Relaxed structures from a DFT study of CH3CH(CH3)NH adsorbed on Al/Cu-terminated η2-CuAl(001) (axes b < c < a)

They can include metastable forms and reference structures, such as a clean host or a free molecule. Learned potentials proposed many of the starting structures, and made any amorphous part.

A slab (Al60C3Cu55H8N), relaxed in rev-vdW-DF2 with the first 80 atoms held:
127
Lattice="11.861 0 0 -5.7262 10.3872 0 0 0 30" pbc="T T F"
Al 3.222 1.439 6
Cu 5.719 1.651 6.026
Al -0.295 3.516 6
Cu 2.202 3.728 6.026
Al 8.048 5.594 6
Cu -1.315 5.806 6.026
Al 4.531 7.671 6
Cu 7.028 7.883 6.026
Al 1.013 9.749 6
Cu 3.511 9.961 6.026
Al 8.217 1.863 6.053
Al 4.699 3.94 6.053
Al 1.182 6.018 6.053
Al -2.335 8.095 6.053
Al 6.008 10.173 6.053
Cu 1.074 1.818 7.314
Cu 9.417 3.895 7.314
Cu 5.9 5.973 7.314
Cu 2.382 8.05 7.314
Cu -1.135 10.128 7.314
Cu 10.333 1.429 7.399
Cu 6.815 3.507 7.399
Cu 3.298 5.584 7.399
Cu -0.219 7.662 7.399
Cu -3.737 9.739 7.399
Al 5.745 1.694 8.638
Al 2.228 3.772 8.638
Al -1.29 5.849 8.638
Al 7.054 7.926 8.638
Al 3.536 10.004 8.638
Al 2.954 0.985 8.86
Al -0.563 3.063 8.86
Al 7.78 5.14 8.86
Al 4.263 7.217 8.86
Al 0.745 9.295 8.86
Al 0.163 0.276 9.083
Al 8.507 2.353 9.083
Al 4.989 4.431 9.083
Al 1.472 6.508 9.083
Al -2.046 8.586 9.083
Cu 7.436 0.541 10.321
Cu 3.919 2.618 10.321
Cu 0.401 4.696 10.321
Cu -3.116 6.773 10.321
Cu 5.227 8.851 10.321
Cu 4.834 0.152 10.406
Cu 1.317 2.229 10.406
Cu -2.201 4.307 10.406
Cu 6.143 6.384 10.406
Cu 2.625 8.462 10.406
Al 9.552 0.107 11.668
Cu 0.189 0.319 11.694
Al 2.686 0.531 11.72
Al 6.035 2.185 11.668
Cu 8.532 2.397 11.694
Al -0.832 2.608 11.72
Al 2.517 4.262 11.668
Cu 5.015 4.474 11.694
Al 7.512 4.686 11.72
Al -1 6.34 11.668
Cu 1.497 6.551 11.694
Al 3.995 6.763 11.72
Al -4.518 8.417 11.668
Cu -2.02 8.629 11.694
Al 0.477 8.841 11.72
Cu 7.404 0.486 12.982
Cu 3.886 2.564 12.982
Cu 0.369 4.641 12.982
Cu -3.148 6.718 12.982
Cu 5.195 8.796 12.982
Cu 4.802 0.097 13.067
Cu 1.284 2.175 13.067
Cu -2.233 4.252 13.067
Cu 6.111 6.33 13.067
Cu 2.593 8.407 13.067
Al 0.214 0.362 14.305
Al 8.557 2.44 14.305
Al 5.04 4.517 14.305
Al 1.523 6.595 14.305
Al -1.995 8.672 14.305
Al 5.778 1.762 14.536
Al 2.264 3.842 14.535
Al 7.068 8.028 14.507
Al 3.577 10.079 14.54
Al -1.246 5.842 14.575
Al 7.761 5.171 14.712
Al 0.788 9.367 14.728
Al 2.982 1.022 14.779
Al -0.501 3.102 14.78
Al 4.283 7.266 14.756
Cu -2.911 7.141 15.946
Cu -0.282 7.552 15.923
Cu 10.242 1.319 16.097
Cu 6.738 3.361 16.073
Cu 3.221 5.43 16.077
Cu -3.779 9.551 16.137
Cu 7.686 0.985 16.185
Cu 4.173 3.015 16.204
Cu 5.484 9.305 16.19
Cu 0.635 5.182 16.263
Al 0.582 1.008 17.111
Al 8.95 3.143 17.131
Al 5.425 5.138 17.115
Al 1.891 7.227 17.092
Cu 7.892 5.311 17.218
Cu 0.818 9.417 17.224
Cu 3.046 1.041 17.309
Al 5.463 1.187 17.275
Cu -0.496 3.313 17.305
Al 1.995 3.364 17.303
Cu 4.363 7.371 17.254
Al 6.847 7.532 17.259
Al 3.292 9.617 17.305
Al -1.689 8.928 17.468
Al -1.501 5.819 17.555
N -1.516 7.414 18.847
H -0.551 7.543 19.194
H -3.429 7.155 19.633
C -2.414 7.343 20.036
H -2.734 9.5 20.138
H -2.066 5.22 20.386
C -2.425 8.669 20.793
C -2.03 6.173 20.937
H -1.423 8.901 21.188
H -1.007 6.304 21.329
H -3.125 8.628 21.641
H -2.716 6.095 21.794

A slab (Al60C3Cu55H8N), relaxed in rev-vdW-DF2 with the first 80 atoms held:
127
Lattice="11.861 0 0 -5.7262 10.3872 0 0 0 30" pbc="T T F"
Al 3.222 1.439 6
Cu 5.719 1.651 6.026
Al -0.295 3.516 6
Cu 2.202 3.728 6.026
Al 8.048 5.594 6
Cu -1.315 5.806 6.026
Al 4.531 7.671 6
Cu 7.028 7.883 6.026
Al 1.013 9.749 6
Cu 3.511 9.961 6.026
Al 8.217 1.863 6.053
Al 4.699 3.94 6.053
Al 1.182 6.018 6.053
Al -2.335 8.095 6.053
Al 6.008 10.173 6.053
Cu 1.074 1.818 7.314
Cu 9.417 3.895 7.314
Cu 5.9 5.973 7.314
Cu 2.382 8.05 7.314
Cu -1.135 10.128 7.314
Cu 10.333 1.429 7.399
Cu 6.815 3.507 7.399
Cu 3.298 5.584 7.399
Cu -0.219 7.662 7.399
Cu -3.737 9.739 7.399
Al 5.745 1.694 8.638
Al 2.228 3.772 8.638
Al -1.29 5.849 8.638
Al 7.054 7.926 8.638
Al 3.536 10.004 8.638
Al 2.954 0.985 8.86
Al -0.563 3.063 8.86
Al 7.78 5.14 8.86
Al 4.263 7.217 8.86
Al 0.745 9.295 8.86
Al 0.163 0.276 9.083
Al 8.507 2.353 9.083
Al 4.989 4.431 9.083
Al 1.472 6.508 9.083
Al -2.046 8.586 9.083
Cu 7.436 0.541 10.321
Cu 3.919 2.618 10.321
Cu 0.401 4.696 10.321
Cu -3.116 6.773 10.321
Cu 5.227 8.851 10.321
Cu 4.834 0.152 10.406
Cu 1.317 2.229 10.406
Cu -2.201 4.307 10.406
Cu 6.143 6.384 10.406
Cu 2.625 8.462 10.406
Al 9.552 0.107 11.668
Cu 0.189 0.319 11.694
Al 2.686 0.531 11.72
Al 6.035 2.185 11.668
Cu 8.532 2.397 11.694
Al -0.832 2.608 11.72
Al 2.517 4.262 11.668
Cu 5.015 4.474 11.694
Al 7.512 4.686 11.72
Al -1 6.34 11.668
Cu 1.497 6.551 11.694
Al 3.995 6.763 11.72
Al -4.518 8.417 11.668
Cu -2.02 8.629 11.694
Al 0.477 8.841 11.72
Cu 7.404 0.486 12.982
Cu 3.886 2.564 12.982
Cu 0.369 4.641 12.982
Cu -3.148 6.718 12.982
Cu 5.195 8.796 12.982
Cu 4.802 0.097 13.067
Cu 1.284 2.175 13.067
Cu -2.233 4.252 13.067
Cu 6.111 6.33 13.067
Cu 2.593 8.407 13.067
Al 0.214 0.362 14.305
Al 8.557 2.44 14.305
Al 5.04 4.517 14.305
Al 1.523 6.595 14.305
Al -1.995 8.672 14.305
Al 5.781 1.764 14.532
Al -1.27 5.95 14.511
Al 7.091 8.001 14.542
Al 3.568 10.068 14.539
Al 2.273 3.768 14.572
Al -0.58 3.095 14.716
Al 4.302 7.285 14.722
Al 3.017 1.026 14.781
Al 7.804 5.186 14.756
Al 0.771 9.331 14.782
Cu 3.229 5.475 15.933
Cu 0.616 5.063 15.954
Cu 10.251 1.284 16.073
Cu 6.736 3.35 16.076
Cu -0.251 7.469 16.142
Cu -3.827 9.63 16.098
Cu 7.687 0.934 16.201
Cu -2.861 7.228 16.184
Cu 5.476 9.299 16.186
Cu 4.156 3.103 16.259
Al 0.608 1.072 17.129
Al 8.934 3.058 17.117
Al 5.41 5.166 17.054
Al -1.624 9.31 17.113
Cu -0.463 3.237 17.217
Cu 4.323 7.351 17.216
Cu 3.026 1.232 17.311
Al 5.513 1.281 17.3
Cu 7.869 5.296 17.253
Al -1.511 5.454 17.256
Al 6.808 7.546 17.306
Cu 0.841 9.344 17.317
Al 3.255 9.509 17.282
Al 1.848 6.828 17.518
Al 2.035 3.714 17.557
N 1.756 5.274 18.875
H 0.738 5.152 19.008
H 4.25 4.44 19.695
H 4.252 6.228 19.758
C 3.858 5.316 20.237
C 2.336 5.321 20.256
H 2.112 7.466 20.526
H 1.999 4.403 20.775
H 0.689 6.52 21.038
C 1.789 6.53 21.013
H 4.248 5.277 21.265
H 2.156 6.541 22.05

A slab (Al60C3Cu55H8N), relaxed in rev-vdW-DF2 with the first 80 atoms held:
127
Lattice="11.861 0 0 -5.7262 10.3872 0 0 0 30" pbc="T T F"
Al 3.222 1.439 6
Cu 5.719 1.651 6.026
Al -0.295 3.516 6
Cu 2.202 3.728 6.026
Al 8.048 5.594 6
Cu -1.315 5.806 6.026
Al 4.531 7.671 6
Cu 7.028 7.883 6.026
Al 1.013 9.749 6
Cu 3.511 9.961 6.026
Al 8.217 1.863 6.053
Al 4.699 3.94 6.053
Al 1.182 6.018 6.053
Al -2.335 8.095 6.053
Al 6.008 10.173 6.053
Cu 1.074 1.818 7.314
Cu 9.417 3.895 7.314
Cu 5.9 5.973 7.314
Cu 2.382 8.05 7.314
Cu -1.135 10.128 7.314
Cu 10.333 1.429 7.399
Cu 6.815 3.507 7.399
Cu 3.298 5.584 7.399
Cu -0.219 7.662 7.399
Cu -3.737 9.739 7.399
Al 5.745 1.694 8.638
Al 2.228 3.772 8.638
Al -1.29 5.849 8.638
Al 7.054 7.926 8.638
Al 3.536 10.004 8.638
Al 2.954 0.985 8.86
Al -0.563 3.063 8.86
Al 7.78 5.14 8.86
Al 4.263 7.217 8.86
Al 0.745 9.295 8.86
Al 0.163 0.276 9.083
Al 8.507 2.353 9.083
Al 4.989 4.431 9.083
Al 1.472 6.508 9.083
Al -2.046 8.586 9.083
Cu 7.436 0.541 10.321
Cu 3.919 2.618 10.321
Cu 0.401 4.696 10.321
Cu -3.116 6.773 10.321
Cu 5.227 8.851 10.321
Cu 4.834 0.152 10.406
Cu 1.317 2.229 10.406
Cu -2.201 4.307 10.406
Cu 6.143 6.384 10.406
Cu 2.625 8.462 10.406
Al 9.552 0.107 11.668
Cu 0.189 0.319 11.694
Al 2.686 0.531 11.72
Al 6.035 2.185 11.668
Cu 8.532 2.397 11.694
Al -0.832 2.608 11.72
Al 2.517 4.262 11.668
Cu 5.015 4.474 11.694
Al 7.512 4.686 11.72
Al -1 6.34 11.668
Cu 1.497 6.551 11.694
Al 3.995 6.763 11.72
Al -4.518 8.417 11.668
Cu -2.02 8.629 11.694
Al 0.477 8.841 11.72
Cu 7.404 0.486 12.982
Cu 3.886 2.564 12.982
Cu 0.369 4.641 12.982
Cu -3.148 6.718 12.982
Cu 5.195 8.796 12.982
Cu 4.802 0.097 13.067
Cu 1.284 2.175 13.067
Cu -2.233 4.252 13.067
Cu 6.111 6.33 13.067
Cu 2.593 8.407 13.067
Al 0.214 0.362 14.305
Al 8.557 2.44 14.305
Al 5.04 4.517 14.305
Al 1.523 6.595 14.305
Al -1.995 8.672 14.305
Al 5.789 1.761 14.538
Al 2.269 3.828 14.522
Al -1.22 5.925 14.491
Al 3.576 10.079 14.529
Al 7.07 7.977 14.556
Al 4.262 7.278 14.739
Al 2.982 1.027 14.765
Al -0.543 3.123 14.758
Al 7.836 5.2 14.842
Al 0.775 9.348 14.758
Cu 3.205 5.44 16.043
Cu 10.251 1.299 16.071
Cu 6.749 3.367 16.092
Cu -2.87 7.182 16.075
Cu -0.289 7.516 16.072
Cu -3.817 9.576 16.104
Cu 7.705 0.97 16.187
Cu 4.185 3.048 16.179
Cu 0.675 5.121 16.16
Cu 5.496 9.298 16.188
Al 5.419 5.173 17.047
Al 0.591 0.995 17.12
Al 1.914 7.217 17.121
Al -1.614 9.284 17.11
Al 8.928 3.064 17.165
Al -1.497 5.466 17.234
Cu 4.383 7.361 17.232
Cu 3.054 1.132 17.271
Al 5.525 1.299 17.314
Cu -0.464 3.218 17.264
Al 2.011 3.382 17.305
Cu 0.849 9.44 17.271
Al 3.327 9.601 17.316
Cu 7.899 5.302 17.444
Al 6.855 7.621 17.439
N 7.494 6.785 19.014
H -2.433 7.512 19.243
H 6.714 6.44 19.587
C -3.283 7.244 19.905
H -3.987 9.305 19.991
H -2.508 5.242 20.263
C -3.699 8.496 20.68
C -2.827 6.125 20.838
H -4.56 8.278 21.334
H -2.874 8.86 21.311
H 8.208 5.819 21.502
H -1.988 6.454 21.468

A slab (Al60C3Cu55H8N), relaxed in rev-vdW-DF2 with the first 80 atoms held:
127
Lattice="11.861 0 0 -5.7262 10.3872 0 0 0 30" pbc="T T F"
Al 3.222 1.439 6
Cu 5.719 1.651 6.026
Al -0.295 3.516 6
Cu 2.202 3.728 6.026
Al 8.048 5.594 6
Cu -1.315 5.806 6.026
Al 4.531 7.671 6
Cu 7.028 7.883 6.026
Al 1.013 9.749 6
Cu 3.511 9.961 6.026
Al 8.217 1.863 6.053
Al 4.699 3.94 6.053
Al 1.182 6.018 6.053
Al -2.335 8.095 6.053
Al 6.008 10.173 6.053
Cu 1.074 1.818 7.314
Cu 9.417 3.895 7.314
Cu 5.9 5.973 7.314
Cu 2.382 8.05 7.314
Cu -1.135 10.128 7.314
Cu 10.333 1.429 7.399
Cu 6.815 3.507 7.399
Cu 3.298 5.584 7.399
Cu -0.219 7.662 7.399
Cu -3.737 9.739 7.399
Al 5.745 1.694 8.638
Al 2.228 3.772 8.638
Al -1.29 5.849 8.638
Al 7.054 7.926 8.638
Al 3.536 10.004 8.638
Al 2.954 0.985 8.86
Al -0.563 3.063 8.86
Al 7.78 5.14 8.86
Al 4.263 7.217 8.86
Al 0.745 9.295 8.86
Al 0.163 0.276 9.083
Al 8.507 2.353 9.083
Al 4.989 4.431 9.083
Al 1.472 6.508 9.083
Al -2.046 8.586 9.083
Cu 7.436 0.541 10.321
Cu 3.919 2.618 10.321
Cu 0.401 4.696 10.321
Cu -3.116 6.773 10.321
Cu 5.227 8.851 10.321
Cu 4.834 0.152 10.406
Cu 1.317 2.229 10.406
Cu -2.201 4.307 10.406
Cu 6.143 6.384 10.406
Cu 2.625 8.462 10.406
Al 9.552 0.107 11.668
Cu 0.189 0.319 11.694
Al 2.686 0.531 11.72
Al 6.035 2.185 11.668
Cu 8.532 2.397 11.694
Al -0.832 2.608 11.72
Al 2.517 4.262 11.668
Cu 5.015 4.474 11.694
Al 7.512 4.686 11.72
Al -1 6.34 11.668
Cu 1.497 6.551 11.694
Al 3.995 6.763 11.72
Al -4.518 8.417 11.668
Cu -2.02 8.629 11.694
Al 0.477 8.841 11.72
Cu 7.404 0.486 12.982
Cu 3.886 2.564 12.982
Cu 0.369 4.641 12.982
Cu -3.148 6.718 12.982
Cu 5.195 8.796 12.982
Cu 4.802 0.097 13.067
Cu 1.284 2.175 13.067
Cu -2.233 4.252 13.067
Cu 6.111 6.33 13.067
Cu 2.593 8.407 13.067
Al 0.214 0.362 14.305
Al 8.557 2.44 14.305
Al 5.04 4.517 14.305
Al 1.523 6.595 14.305
Al -1.995 8.672 14.305
Al 5.765 1.795 14.51
Al 2.266 3.846 14.542
Al -1.258 5.914 14.539
Al 7.09 7.995 14.533
Al 3.582 10 14.572
Al -0.524 3.13 14.72
Al 0.729 9.328 14.715
Al 2.978 1.032 14.756
Al 7.806 5.176 14.783
Al 4.326 7.258 14.781
Cu 10.264 1.32 15.933
Cu 7.652 0.908 15.955
Cu 6.784 3.314 16.141
Cu 3.208 5.475 16.098
Cu -0.3 7.516 16.074
Cu -3.815 9.582 16.076
Cu 4.174 3.072 16.182
Cu 0.651 5.145 16.187
Cu -2.864 7.166 16.202
Cu 5.465 9.335 16.259
Al 0.585 1.012 17.052
Al 5.412 5.155 17.112
Al 1.918 7.306 17.129
Al -1.618 9.291 17.117
Cu -0.501 3.197 17.212
Cu 0.847 9.47 17.216
Cu 3.044 1.141 17.253
Al 5.524 1.3 17.256
Al 1.983 3.391 17.305
Cu 7.877 5.188 17.319
Al -1.569 5.356 17.285
Cu 4.336 7.464 17.31
Al 6.822 7.513 17.302
Al 8.885 2.675 17.517
Al 3.345 9.948 17.558
N 8.794 1.132 18.875
H 7.776 1.007 19.009
H -0.559 2.034 19.682
H 11.271 0.247 19.756
C 10.896 1.171 20.232
C 9.375 1.183 20.256
H 9.043 2.131 20.722
H 3.422 9.444 20.651
H 7.729 0.031 21.115
C 8.829 0.02 21.084
H -0.57 1.204 21.258
H 9.202 0.069 22.118

A slab (Al60C3Cu55H8N), relaxed in rev-vdW-DF2 with the first 80 atoms held:
127
Lattice="11.861 0 0 -5.7262 10.3872 0 0 0 30" pbc="T T F"
Al 3.222 1.439 6
Cu 5.719 1.651 6.026
Al -0.295 3.516 6
Cu 2.202 3.728 6.026
Al 8.048 5.594 6
Cu -1.315 5.806 6.026
Al 4.531 7.671 6
Cu 7.028 7.883 6.026
Al 1.013 9.749 6
Cu 3.511 9.961 6.026
Al 8.217 1.863 6.053
Al 4.699 3.94 6.053
Al 1.182 6.018 6.053
Al -2.335 8.095 6.053
Al 6.008 10.173 6.053
Cu 1.074 1.818 7.314
Cu 9.417 3.895 7.314
Cu 5.9 5.973 7.314
Cu 2.382 8.05 7.314
Cu -1.135 10.128 7.314
Cu 10.333 1.429 7.399
Cu 6.815 3.507 7.399
Cu 3.298 5.584 7.399
Cu -0.219 7.662 7.399
Cu -3.737 9.739 7.399
Al 5.745 1.694 8.638
Al 2.228 3.772 8.638
Al -1.29 5.849 8.638
Al 7.054 7.926 8.638
Al 3.536 10.004 8.638
Al 2.954 0.985 8.86
Al -0.563 3.063 8.86
Al 7.78 5.14 8.86
Al 4.263 7.217 8.86
Al 0.745 9.295 8.86
Al 0.163 0.276 9.083
Al 8.507 2.353 9.083
Al 4.989 4.431 9.083
Al 1.472 6.508 9.083
Al -2.046 8.586 9.083
Cu 7.436 0.541 10.321
Cu 3.919 2.618 10.321
Cu 0.401 4.696 10.321
Cu -3.116 6.773 10.321
Cu 5.227 8.851 10.321
Cu 4.834 0.152 10.406
Cu 1.317 2.229 10.406
Cu -2.201 4.307 10.406
Cu 6.143 6.384 10.406
Cu 2.625 8.462 10.406
Al 9.552 0.107 11.668
Cu 0.189 0.319 11.694
Al 2.686 0.531 11.72
Al 6.035 2.185 11.668
Cu 8.532 2.397 11.694
Al -0.832 2.608 11.72
Al 2.517 4.262 11.668
Cu 5.015 4.474 11.694
Al 7.512 4.686 11.72
Al -1 6.34 11.668
Cu 1.497 6.551 11.694
Al 3.995 6.763 11.72
Al -4.518 8.417 11.668
Cu -2.02 8.629 11.694
Al 0.477 8.841 11.72
Cu 7.404 0.486 12.982
Cu 3.886 2.564 12.982
Cu 0.369 4.641 12.982
Cu -3.148 6.718 12.982
Cu 5.195 8.796 12.982
Cu 4.802 0.097 13.067
Cu 1.284 2.175 13.067
Cu -2.233 4.252 13.067
Cu 6.111 6.33 13.067
Cu 2.593 8.407 13.067
Al 0.214 0.362 14.305
Al 8.557 2.44 14.305
Al 5.04 4.517 14.305
Al 1.523 6.595 14.305
Al -1.995 8.672 14.305
Al 5.789 1.759 14.534
Al 2.271 3.833 14.536
Al -1.244 5.921 14.539
Al 7.134 7.986 14.512
Al 3.511 10.042 14.57
Al -0.523 3.135 14.725
Al 4.298 7.217 14.715
Al 2.974 1.027 14.78
Al 7.813 5.18 14.756
Al 0.749 9.368 14.777
Cu 10.267 1.321 15.922
Cu 5.449 9.207 15.946
Cu 6.719 3.363 16.077
Cu 3.209 5.444 16.074
Cu -0.272 7.527 16.097
Cu -3.883 9.613 16.134
Cu 4.143 3.03 16.202
Cu 0.671 5.128 16.187
Cu -2.843 7.216 16.189
Cu 7.748 0.982 16.264
Al 8.938 3.064 17.087
Al 5.401 5.15 17.115
Al 1.952 7.279 17.132
Al -1.612 9.303 17.113
Cu -0.484 3.177 17.219
Cu 4.366 7.393 17.222
Cu 2.953 1.091 17.313
Al 5.496 1.291 17.302
Al 1.924 3.281 17.276
Cu 7.87 5.296 17.254
Al -1.509 5.445 17.303
Al 6.813 7.554 17.271
Cu 0.926 9.474 17.301
Al 0.27 0.743 17.484
Al 3.591 9.801 17.539
N 10.761 0.045 18.851
H 5.382 9.545 19.252
H 10.109 1.908 19.525
C 10.409 0.945 19.987
H 8.346 0.247 20.138
H 0.597 1.627 20.296
C 9.229 0.392 20.782
C -0.237 1.198 20.875
H 3.759 9.807 21.234
H 0.11 0.257 21.333
H 8.947 1.081 21.593
H -0.483 1.9 21.685
